DFT results

[r²SCAN on r²SCAN+rVV10 geometries] non-crystalline SiO2 carrying 4.1 OH per nm² of surface, adsorbed product of the step O-H* + O-HfCl3* → (O)2HfCl2* + HCl (earlier: HfCl4 binds at O-H and loses Cl as HCl), 0.69 nm⁻² coverage (remark: one small patch, and a learned potential made the glass; the surface is metastable, as it has a lower form; the product may have lower forms): change in vacuum level on adsorption (after minus before) = 0.03 eV
[r²SCAN on r²SCAN+rVV10 geometries] bare α-Al2O3(0001), adsorbed product of the step HfCl3* → HfCl2* + Cl* (earlier: HfCl4 dissociates at its bond to Cl), coverage 0.73 per nm² (remark: the product may have lower forms): change in vacuum level on adsorption (after minus before) = 1.29 eV
[r²SCAN on r²SCAN+rVV10 geometries] non-crystalline InGaZnO4 carrying 6.9 OH per nm² of surface, intact adsorbed AlMe2Cl, 0.86 nm⁻² coverage (remark: one small patch, and a learned potential made the glass; the surface is metastable, as it has a lower form; a bond of the surface opens): change in vacuum level on adsorption (after minus before) = 0.50 eV
[r²SCAN on r²SCAN+rVV10 geometries] HfO2(-111) (monoclinic, hydroxylated, 2.3 terminal OH nm⁻² + 2.3 bridging OH nm⁻²), intact adsorbed InMe3, 0.76 nm⁻² coverage: change in vacuum level on adsorption (after minus before) = -0.23 eV
[r²SCAN on r²SCAN+rVV10 geometries] hydroxylated anatase TiO2 (001) facet with 4.7 singly coordinated OH groups per nm², reacted MoF6 (split into F5MoO (with O from the slab, on Ti) and F (on Ti)), 0.78 nm⁻² coverage (remark: the real surface's full reconstruction is left out; other products may be lower): change in vacuum level on adsorption (after minus before) = -0.13 eV
[r²SCAN on r²SCAN+rVV10 geometries] bare β-Si3N4 (0001) surface, intact adsorbed AlCl3, 0.67 nm⁻² coverage (remark: the surface is metastable, as it has a lower form; at best metastable, as a reacted form is lower): change in vacuum level on adsorption (after minus before) = -0.27 eV
[r²SCAN on r²SCAN+rVV10 geometries] p(2×2) asymmetric-dimer reconstruction of clean Si(100), intact adsorbed SiI4, 0.85 nm⁻² coverage (remark: at best metastable, as a reacted form is lower): change in vacuum level on adsorption (after minus before) = -0.58 eV
[r²SCAN on r²SCAN+rVV10 geometries] Si0.5Ge0.5(100)-(2×1), with one H on each dimer atom, reacted tBuCOOH (turned into C5H11O2 (with H from the slab, on Si)), coverage 0.82 per nm² (remark: one random arrangement of the alloy; other products may be lower): change in vacuum level on adsorption (after minus before) = -0.30 eV